{"compound": "initially bare Cu(111), after adsorbing 6.1 N per nm²", "system": "reaction 1/2 N2(g) → N(surface), 0.66 nm² cell", "method": "RPBE//r²SCAN+rVV10", "remark": "r2SCAN+rVV10 missed its lab check; a rebuilt layer, which a real surface needn't reach", "mean reaction energy (from zero up to this coverage) [eV]": 1.71, "mean reaction energy (from 4.6 per nm² up to this coverage) [eV]": 1.95}
{"compound": "Ir", "space_group": "Fm-3m", "system": "Ir divacancy", "method": "r²SCAN + transition-state theory with r²SCAN vibrations", "remark": "this method missed its lab check on diffusion in compounds, but not in pure metals", "log10 of the defect's own diffusion coefficient in cm²/s at 300 °C": -16.6}
{"compound": "HF adsorbed on GaN(101̄0) carrying a single OH on every top-layer Ga and a single H on every top-layer N", "system": "molecular adsorbate, areal density 1.01 nm⁻²", "method": "ωB97M-V//r²SCAN+rVV10", "remark": "not checked against measurements", "adsorption energy (negative if bound) [eV]": -0.73}
{"compound": "wurtzite AlN with 12.5% Zn on the cation sublattice compensated by V_N on 4.17% of N sites", "system": "0 GPa, Al₄₂Zn₆N₄₆ quasirandom supercell, single configuration, one polar domain", "method": "HSE06", "remark": "the same calculation in r2SCAN+rVV10 missed its lab check", "piezoelectric constant d33 [pm/V]": 5.8, "piezoelectric constant d31 [pm/V]": -2.4, "piezoelectric constant d15 [pm/V]": -3.1, "piezoelectric constant d33,f of a clamped film (along c) [pm/V]": 4.33}